DFT results

compound; case; functional; change in zero-point energy from the adsorbed reactant to the transition state [eV]; ZPE correction to the transition-state energy relative to the separated reactants [eV]; ΔZPE for reactant adsorption [eV]; zero-point term in the energy of reaction, referenced to the separated reactants [eV]
monolayer MoS2, with one top S in 16 missing; etch step HF(g) → F (on 1 Mo) + H (on 2 Mo) (HF splitting its H-F bond, starting over Mo and S), 1.40 nm² surface cell; r²SCAN+rVV10; -0.12; -0.09; 0.03; 0.02